DFT results

crystal, symmetry, system, theory, remark, result
ordered Sn0.5Ge0.25Si0.25, #8, -, PBEsol, without LO-TO splitting, highest zone-center phonon frequency 250 cm-1
Sc2Ta2GaAs, #22, "(1 1 0) surface, 4.5 Å film", PBE, -, surface energy 1.5 J/m2
Cs6OBr3Cl, #167, -, r2SCAN, doubtful, hole mass (harmonic mean over directions) 8.861 m_e
BaSrHf2O6, #44, -, SevenNet-l3i5 (machine-learned potential), -, formation energy -3.4 eV/atom